{"compound": "BiSbSe2", "space_group": "P3m1", "system": "on the lattice of BiSbTe2", "method": "LDA", "density of states within about 0.4 eV of the Fermi level [states/eV per atom]": 0.179}
{"compound": "tetragonal HfPdNi2Ge2", "space_group": "P4mm", "method": "SevenNet-l3i5 (machine-learned potential)", "remark": "without LO-TO splitting", "highest zone-center phonon frequency [cm-1]": 272}